Compound, Space group, Functional, Result
NiMnI4, R-3m, r2SCAN+rVV10, density 5.50 g/cm³; energy above competing phases 9 meV/atom; cohesive energy 2.93 eV/atom
NaMnCrCl6, P-31c, GGA-PBE, volume 22.1 Å³/atom
YRe3B2, P6/mmm, r2SCAN meta-GGA, volume 13.8 Å³/atom
Hf3GeO8, Pca21, HSE06 hybrid DFT, energy of formation -3.12 eV/atom